Compound & Space group & Theory & Result \\
\hline
LiTaSiO5 & P21/c & G0W0 with spin-orbit coupling & computed band gap 6.41 eV \\
Mg$_{2}$ZrN$_{2}$ & P$\bar{3}$m1, No. 164 & optB86b-vdW & volume 13.6 Å³/atom \\